With HSE06, we obtain for a complex of a carbon dopant on an oxygen site and a scandium dopant on a hafnium site in ordered Hf₀.₅Zr₀.₅O₂ in Pc (polar orthorhombic phase, Hf and Zr in alternate (001) planes, charge +2, spin 1/2, on the O site with 1 Hf and 2 Zr at a mean 2.11 Å, about C1 symmetry, nucleus: Zr with 6 O at 2.02 to 2.35 Å and 1 C at 2.22 Å, 2.22 Å from the atom with the most spin) (remark: the isotropic part lacks core polarization) an axial hyperfine parameter b of ⁹¹Zr (defined by A∥ = a + 2b) of -11.1 MHz. Calculations on the reaction Hf* + 4 F* + 2 H2(g) → Hf vacancy + HfH2F2(g) + 2 HF(g) at a top Hf atom (originally bonded to 6 F) on amorphous-state HfOF₂ (surface unit cell of 1.39 nm²) with HSE06-D3(BJ)//r2SCAN+rVV10 (remark: r2SCAN+rVV10 missed its lab check on which materials etch; one site of one small amorphous model) yield an energy change of the overall reaction per etched atom of 6.65 eV. With r2SCAN, we obtain for Ca migration by the vacancy mechanism in Nb2N in P-31m (on Nb's site, paired with a vacancy of Nb) (remark: not checked against measurements) an E_b(solute–vacancy), with E_b > 0 for attraction of 0.32 eV. With rev-vdW-DF2//r2SCAN+rVV10, we obtain for the ligand transfer F* + GaCl3 → Cl* + GaFCl2, which hands Cl to a top Al atom (originally bonded to 2 O and 2 F) on F-covered amorphous Al₂O₃ (7.2 F atoms/nm²) (surface unit cell of 1.11 nm²) (remark: r2SCAN+rVV10 missed its lab check on barriers; a higher saddle may lie on the way; a lower path may exist; one patch of a glass that a learned potential made; the surface is metastable, as it has a lower form) an energy barrier from the adsorbed state of 0.99 eV, a transition-state energy relative to the separated reactants of -0.22 eV, a backward barrier from the adsorbed product state of 0.00 eV and an overall energy barrier, desorption included (largest energy rise from any state to any later state) of 1.80 eV. With r2SCAN, we obtain for an O atom (bonded to 3 In and 1 Ga; 2.98 Å from the defect) at interstitial H (charge +1; as a hydroxyl; nearest metals In at 2.6 Å, Ga at 2.7 Å, In at 2.7 Å, In at 3.3 Å and In at 3.4 Å) in a-In–Ga–Zn–O with cation ratio In:Ga:Zn = 10:1:1 (remark: not checked against measurements; a learned potential made the glass; includes a lasting rearrangement of the glass; without the cell's charged background, about 0.2 eV higher per unit of positive charge; with the core hole its sign may differ) an O 1s BE shift (initial state only) vs. mean O BE of the defect-free film of 0.39 eV and an initial-state chemical shift of the O 1s XPS binding energy from the same atom's defect-free value of 0.11 eV. With r2SCAN+rVV10, we obtain for a surface Ta atom (bonded to H and 10 Ta, and to Ru of the adsorbate; 0.1 Å above the adsorbate-free surface's top heavy atom) beside reacted Ru(EtCp)2 (split into C14H17Ru (on Ta) and H (on Ta)) on bare Ta(110) (coverage 0.81 per nm²) (remark: other products may be lower) a bond distance R(Ta–H) of 2.05 angstrom, a d_min(Ta–Ta) of 2.80 angstrom, a longest Ta–Ta bond length of 3.40 angstrom and a Ta(surface)-Ru(adsorbate) bond distance of 2.66 angstrom. Calculations on the aqueous cleavage of the Si-O bond of Si(CH2OH)(OH)2-OSiH3 (a cluster model of a low-k film or a silane's monolayer) by OH⁻ (3 further explicit waters, etchant at 1 mol/L, associative path) with ωB97M-V/SMD//B3LYP-D4 (remark: this method missed its lab check) yield a Gibbs free energy of activation ΔG‡ at 25 °C for the greatest climb from the reactants or any previously reached minimum of 47.6 kJ mol⁻¹, a log10 of the reaction rate per bond in 1/s from the Eyring equation at 25 °C with 1 M etchant of 4.4 and a log10 k_Eyring (second order, per bond, k in L mol⁻¹ s⁻¹, dilute limit, 25 °C) of 7.6. With r2SCAN, we obtain for an In atom (with a share of the trapped electrons; neighbours O at 2.10, 2.14 and 2.30 Å; nearest metal Zn at 2.93 Å; 1.77 Å from the defect) at an O vacancy (charge 0; the missing O was bonded to 1 In and 3 Zn; nearest metals In at 1.8 Å, Zn at 1.9 Å, Zn at 2.1 Å, Zn at 2.7 Å and Zn at 3.7 Å) in amorphous In-Ga-Zn oxide (In:Ga:Zn = 5:1:6) (remark: such values missed their lab check, which had only other elements; a learned potential made the glass; the sign means little, as η is near 1) a ¹¹⁵In C_Q of -304 MHz and an electric field gradient asymmetry parameter of 0.93. With rev-vdW-DF2, we obtain for an ordered monolayer of the amine C6H7N (R-NH2 → RNH2*, R = phenyl) on bare Al(111) substrate (4.15 molecules/nm², 2 per cell) (remark: this kind of calculation missed its lab check; such changes were mostly too negative; a thicker slab binds a little more weakly; not every molecule is bonded to the surface) a work-function modification Δϕ due to the coating of -1.41 eV. With PBEsol, we obtain for Zr at the Σ11 (113)[1-10] symmetric tilt grain boundary in bcc Mo (one solute atom per 0.99 nm²) (remark: the same calculation in r2SCAN missed its lab check) a minimum segregation energy over all sites, relative to a substitutional site in bulk Mo (negative if bound) of -1.49 eV. With r2SCAN, we obtain for K at an Ta site in a-Ta₇₅Si₂₅ (avg. over sites) (remark: not checked against measurements; a learned potential made the glass) a substitutional formation energy referenced to bulk K and bulk Ta of 6.12 eV. With detailed balance with unit sticking on r2SCAN+rVV10//rev-vdW-DF2, we obtain for AlH₂(CH₃)* on Al-terminated NiAl(100) (remark: the same calculation in rev-vdW-DF2 missed its lab check on binding energies) a desorption rate constant at 200 °C, log10(k/s⁻¹) of -14.8, a desorption rate constant at 300 °C, log10(k/s⁻¹) of -9.3 and a desorption rate constant at 400 °C, log10(k/s⁻¹) of -5.4.